First-principles data

GFN1-xTB (tight binding) run on Pb2SeTe in #166 (remark: without LO-TO splitting) finished: highest optical phonon frequency at Γ = 168 cm^-1
PET-OMAD-S (machine-learned potential) run on SnCdTe2 in P4/mmm (remark: without LO-TO splitting) finished: highest optical phonon frequency at Γ = 112 cm^-1